First-principles data

At the HSE06-D3(BJ)//r2SCAN+rVV10 level, the reaction SiH2(g) + Cl* → SiH2Cl* (insertion in a surface bond) at a surface Si atom on Si(001) surface with a 2×1 surface unit cell and Cl termination (2.36 nm² supercell) (remark: not checked against measurements; a structure isn't fully relaxed) shows an energy change on going from the separated reactants to the product of -2.93 eV.

According to PBEsol on HSE06 geometries, Ti on Si's site in beta-Si3N4 (P63/m) (charge -1, spin 1/2, about Cs symmetry, nucleus: Si with 4 N at 1.68 to 1.76 Å, 3.0 Å from the atom with the most spin, mean of 2 alike) (remark: the isotropic part lacks core polarization) has an isotropic hyperfine constant a(²⁹Si) of -23.3 MHz and a silicon-29 dipolar hyperfine coupling constant (A∥ − A<sub>iso</sub>)/2 of 0.83 MHz.

At the B2GP-PLYP-D3(BJ)//ωB97X-D3(BJ) level, the gas-phase ion-pair formation e⁻ + NHBr2 → NHBr⁺ + Br⁻ + e⁻ (remark: not checked against measurements; a ground state's spin is unsure) shows a thermochemical threshold at 0 K of 8.49 eV.

At the LAK on r2SCAN geometries level, an O atom (bonded to 4 Zn; 3.72 Å from the defect) at an O vacancy holding one H (charge +1; as H on metal; the missing O was bonded to 1 In and 3 Zn; nearest metals Zn at 1.9 Å, In at 1.9 Å, Zn at 2.0 Å, Zn at 3.1 Å and Zn at 3.2 Å) in amorphous InGaZnO<sub>4</sub> with a low mass density of 4.75 g cm⁻³ (remark: such values missed their lab check; a learned potential made the glass) shows a ¹⁷O NMR quadrupolar coupling parameter C_Q of -2.65 MHz.